Computed values

| crystal | system | functional | remark | result |
|---|---|---|---|---|
| SiH2I2(ads) → SiH2I(ads) + I(ads) on TiSi2(111) (C54 phase, Si termination, Cl precoverage 10.3 nm⁻²) | 1.36 nm² cell | RPBE//rev-vdW-DF2 | the surface itself rearranges; the layer rearranges into a higher form than its reference, and a lower one may exist; an adsorbed state may be short-lived; the layer rearranges into a lower form than its reference; the layer has a lower arrangement that the search missed; the barrier may be too high, as the path starts above the reactants' lowest state; counts from the reactant's rearranged layer; the top may be too high, as its layer is in a higher form than the reactant's; may include a further rebuilding of the surface; no saddle was found on the path | energy at the proposed path's maximum minus that of the non-interacting adsorbed products 2.26 eV |
| O2* → 2 O* on MeCp-precovered Ir(211) (1.6 MeCp nm⁻²) | 1.82 nm² cell | optB88-vdW//rev-vdW-DF2 | the same calculation in rev-vdW-DF2 missed its lab check on clean surfaces' barriers; no saddle was found on the path | energy at the proposed path's maximum minus that of the non-interacting adsorbed products 2.64 eV |
| O2* → 2 O* on O-precovered Rh(211) (7.5 O/nm²) | 1.07 nm² cell | RPBE//rev-vdW-DF2 | the layer rearranges into a higher form than its reference, and a lower one may exist; no saddle, as the path falls straight to the products | energy at the proposed path's maximum minus that of the non-interacting adsorbed products 1.52 eV |
| AlH(CH3)2* → AlH(CH3)* + CH3* on the (111) face of Al3Sc, Al/Sc-terminated, with 8.6 Br nm⁻² preadsorbed | 1.16 nm² cell | RPBE//rev-vdW-DF2 | an adsorbed state may be short-lived; no saddle, and the path may rise further | energy at the proposed path's maximum minus that of the non-interacting adsorbed products 0.44 eV |
| the reaction SiH2I2* → SiH2I* + I* on Ni/Si-terminated NiSi(111) precovered with 1.9 acac per nm² | 1.54 nm² cell, acac: acetylacetonate | RPBE//rev-vdW-DF2 | no saddle was found on the path | energy at the proposed path's maximum minus that of the non-interacting adsorbed products 1.34 eV |
| Si3H8* → SiH3SiH2* + SiH3* on NiSi2(111) with Si termination and a CH2CHCH2 precoverage of 5.2 per nm² | 1.15 nm² cell | optB88-vdW//rev-vdW-DF2 | the same calculation in rev-vdW-DF2 missed its lab check on clean surfaces' barriers; the surface itself rearranges; the layer rearranges into a higher form than its reference, and a lower one may exist; the layer has a lower arrangement that the search missed; the search may have missed a lower arrangement of the layer; no saddle, and the path may rise further | energy at the proposed path's maximum minus that of the non-interacting adsorbed products 2.50 eV |
| the reaction AlH(CH3)2* → AlH(CH3)* + CH3* on Al-terminated RuAl(100) precovered with 3.1 (Cp) per nm² | 1.61 nm² cell | rev-vdW-DF2 | this method missed its lab check on clean surfaces' barriers; no saddle, and the path may rise further | energy at the proposed path's maximum minus that of the non-interacting adsorbed products 0.65 eV |
| reaction H2O2* → 2 OH* on Mo(110) precovered with 1.1 PhMe per nm² | 1.75 nm² cell | r2SCAN+rVV10//rev-vdW-DF2 | the same calculation in rev-vdW-DF2 missed its lab check on clean surfaces' barriers; a lower path, on which other bonds change too, may exist; no saddle, as the path falls straight to the products; a reactant or product has no intact minimum | energy at the proposed path's maximum minus that of the non-interacting adsorbed products 5.61 eV; barrier along the proposed path, relative to the gas-phase reactant -1.02 eV |